r2SCAN predicts that TiRuWN3 in Pm (cell parameters taken from TiTaWN3) has a density of states within about 0.4 eV of the Fermi level of 0.413 states/eV per atom.
LDA gives Hf2TiSiO8 in I-4m2 (biaxially strained by -1% in the (001) plane) a strain normal to the (001) plane of 0.687 %.